DFT results

## MgGa2GeN4 (space group I-42m), (100) surface, 11.4 Å film
mBEEF results
ionization energy: 6.21 eV

## (11-20) InAsF6 surface (space group R-3, No. 148), 15.2 Å thick film
r²SCAN+SOC results
ionization energy: 7.88 eV

## (010) YbBr2 surface (space group Pnnm, No. 58), 16.9 Å thick film
TASK results
remark: 4f levels left out
ionization energy: 7.96 eV

## (10-11) Bi6Ca8Sr surface (space group R-3, No. 148), 14.8 Å thick film
DFT-r2SCAN results
ionization energy: 3.47 eV

## Ag5F3Br2 (space group C2/m), (100) surface, 10.3 Å film
HSEsol+SOC results
ionization energy: 6.60 eV

## MgCaF4, (001)-cut slab, with a thickness of about 8 Å, orientation given in the ordered crystal's own axes
HSEsol results
ionization energy: 9.07 eV

## (100) ordered In0.5Al0.5Se surface (space group P-1, No. 2), 9.9 Å thick film
HISS results
ionization energy: 5.35 eV

## (11-20) HgBeS2 surface (space group R3m, No. 160), 3.7 Å thick film
LDA+SOC results
ionization energy: 6.46 eV

## (100) AgIBr2 surface (space group C2/m, No. 12), 11.0 Å thick film
PBEsol+D3(BJ) results
ionization energy: 5.56 eV

## Cd4HgS4Se (space group Cm), (010) surface, 6.2 Å film
DFT-PBEsol results
ionization energy: 5.74 eV

## (100) AlAgO2 surface (space group Pna2_1, No. 33), 5.3 Å thick film
DFT-HSE06 results
ionization energy: 6.21 eV

## Na3Ba3As2Bi, (10-10)-cut slab, thickness: approx. 7 Å, indexing: ordered cell, substitution: Sr for outermost Ba
DFT-PBEsol results
ionization energy: 2.65 eV